Calculated properties

compound, space group, case, method, remark, (V − V0)/V0 [%]
cadmium tin sulfide (Cd4SnS5), "I4/mmm, tetragonal", at 1 GPa, r²SCAN, -, -1.300
ordered MgS0.5Te0.5, "I-42d, tetragonal", at 3 GPa, r²SCAN, -, -5.419
ordered Mg0.25Cd0.75S0.5Se0.5, "R3m, rhombohedral", at 3 GPa, r²SCAN, -, -4.790
AlB2P3, P3m1, at 2.5 GPa, GGA-PBEsol, -, -2.121
MgCu2GeTe4, "I-42m, tetragonal", at 2 GPa, r²SCAN, -, -3.598
ordered Mg0.25Zn0.75O, "R-3m, rhombohedral", at 8 GPa, r²SCAN, -, -3.882
3R-WS2, -, at 1 GPa, r²SCAN+D3(BJ), -, -2.023
Ga2Al3N3P2, "R3m, rhombohedral", at 5 GPa, r²SCAN, -, -3.491
1T-HfS2, P-3m1, at 6 GPa, r²SCAN+D3(BJ), -, -10.85
intermetallic TaAg2Cu3, "P4mm, tetragonal", at 16 GPa, r²SCAN, -, -8.439
CuPS3, P42/mnm, at 2 GPa, r²SCAN, -, -6.147
intermetallic TiPt6Pd, "P4/mmm, tetragonal", at 10 GPa, r²SCAN, -, -3.548
gold gallium oxide (AuGaO2), "R-3m, rhombohedral", at 20 GPa, HSE, -, -9.007
ordered PdNi2Zn0.5Cd2.5, "I4/mmm, tetragonal", at 6 GPa, r²SCAN, -, -3.961
strontium nickel fluoride (SrNiF6), "R-3m, rhombohedral", at 12 GPa, HSE, -, -12.99
SnSi3, P-4m2, at 2 GPa, r²SCAN, -, -2.386
ordered Sc0.5Al0.5N, "P4/nmm, tetragonal", at 1.5 GPa, HSE, -, -0.647
intermetallic Zr2VFe3, "R-3m, rhombohedral", at 12 GPa, r²SCAN, doubtful, -8.066
AgAlS2, P-4m2, at 1 GPa, r²SCAN, -, -1.354
B2NP, "I-42d, tetragonal", at 6 GPa, r²SCAN, -, -2.331
ordered AgIn0.5Ga0.5Te2, "I-4, tetragonal", at 2 GPa, HSE, -, -4.181
lithium silver lead iodide (LiAgPb2I6), "R3, rhombohedral", at 2 GPa, r²SCAN, -, -7.647
GeSi5C5Sn, P3m1, at 5 GPa, r²SCAN, -, -2.737
Ga2Al3P2Sb3, R3m, at 1.5 GPa, HSE, -, -2.161